First-principles data

According to r²SCAN, TaV4Mo5 intermetallic (No. 123) has a Fermi-level DOS including spin-orbit effects of 0.65 per eV per atom.
At the r²SCAN level, La3PtAg2In3 intermetallic (No. 189) shows a Fermi-level DOS including spin-orbit effects of 0.68 per eV per atom.
At the r²SCAN level, Cr3PdPt12 (P4/mmm) shows a Fermi-level DOS including spin-orbit effects of 1.20 per eV per atom.
At the r²SCAN level, Ba2Ag2Au15 intermetallic (No. 166) shows a Fermi-level DOS including spin-orbit effects of 0.23 per eV per atom.
At the r²SCAN level, hafnium nickel iridium silicide (Hf2NiIr3Si4) (No. 115) shows a Fermi-level DOS including spin-orbit effects of 0.48 per eV per atom and a binding energy per atom relative to free atoms (SOC included) of 6.31 eV atom⁻¹.
According to r²SCAN, MgPtIn4 (Cmcm) has a Fermi-level DOS including spin-orbit effects of 0.27 per eV per atom.
At the r²SCAN level, Ti2PtAgAl2 intermetallic (No. 187) shows a Fermi-level DOS including spin-orbit effects of 0.44 per eV per atom.
At the r²SCAN level, IrZnBi (I4/mmm) shows a Fermi-level DOS including spin-orbit effects of 0.39 per eV per atom.
At the r2SCAN+rVV10 level, Sr4SnBiO (Cmcm) shows a Fermi-level DOS including spin-orbit effects of 0.51 per eV per atom.
At the r2SCAN+rVV10 level, thallium uranium titanium selenide (Tl3U2TiSe6) (No. 12) shows a Fermi-level DOS including spin-orbit effects of 0.29 per eV per atom.
At the r²SCAN level, tantalum cobalt boride (Ta3Co20B6) (No. 225) shows a Fermi-level DOS including spin-orbit effects of 0.65 per eV per atom and a binding energy per atom relative to free atoms (SOC included) of 5.48 eV atom⁻¹.
According to r2SCAN+rVV10, SnN2Te2 (No. 12) has a Fermi-level DOS including spin-orbit effects of 0.21 per eV per atom.